compound & symmetry & theory & theoretical smallest direct gap [eV] \\
\hline
In$_{4}$SSe$_{3}$ & Pm, monoclinic & PBEsol+D3(BJ) & 0.287 \\